Computed values

Within DFT-PBEsol, a Br-on-O substitution (BrO) (site 3 of 4) in Ba$_4$Zr$_3$O$_{10}$ (space group I4/mmm, No. 139) (substituted fraction x = 1/20) (remark: doubtful) is found to have a substitution energy of 3.89 eV.
Within r²SCAN+SOC, a neutral Hg-site vacancy (VHg) (next to 4 S) in Hg$_2$Zn$_5$S$_6$Se (space group P1, No. 1) (pure-element reservoirs, 28-atom supercell) (remark: doubtful: it includes the strain energy of another functional's geometry) is found to have a defect formation energy of 2.78 eV.
Within DFT (LDA), the (11$\bar{2}$0) surface plane of alpha-MoB$_2$ (4.5 Å thin film) is found to have a work function of 5.67 eV.
Within DFT-HSE06, the (010) surface plane of K$_2$HSBr (space group P2$_1$/m, No. 11) (7.2 Å thin film) is found to have a calculated band gap of 3.93 eV.
Within DFT-HSE06, BeZnS$_2$ (space group Pmc2$_1$, No. 26) is found to have a calculated band gap of 4.36 eV.
A Fe-on-Ni substitution (FeNi) in MgNiO$_2$ (space group Pmmm, No. 47) (substituted fraction x = 1/8) was studied in DFT-HSE06, where its substitution energy equals 0.06 eV.
A neutral H interstitial (H$_{\mathrm{i}}$) in ScZnIn$_2$ (space group Cmcm, No. 63) (supercell of 32 atoms) was studied in DFT-r2SCAN, where its largest shift of a host atom equals 0.292 Å.
Ta substituting for Mo in MgMoF6 (space group R-3) (1 in 4) was studied in DFT-PBEsol, where its net spin moment of the cell equals 7 μB and its largest spin moment on one atom equals 1.425 μB.
Within DFT-r2SCAN, a Bi-on-Sn substitution (BiSn) in Sr$_2$SnO$_4$ (space group P4$_2$/ncm, No. 138) (substituted fraction x = 1/4) is found to have a lattice constant a of 5.880 Å, a lattice constant c of 12.48 Å, a mean distance from the doped site to its 6 nearest neighbours of 2.181 Å and a change in volume per atom of 3.582 %.
Within DFT-PBEsol, ZrNbGa (space group I4/mmm, No. 139) is found to have an energy of formation of -0.48 eV per atom.
The (100) surface plane of RhPd$_5$ (space group Cmmm, No. 65) (7.7 Å thin film) was studied in DFT-r2SCAN (remark: doubtful), where its density of states within about 0.2 eV of the Fermi level equals 1.992 states/eV per atom.
Within DFT (LDA), an Au-on-Cu substitution (AuCu) in CuFeCoGe$_2$ (space group P2/c, No. 13) (substituted fraction x = 1/6) is found to have a density of states within about 0.4 eV of the Fermi level of 0.699 states/eV per atom.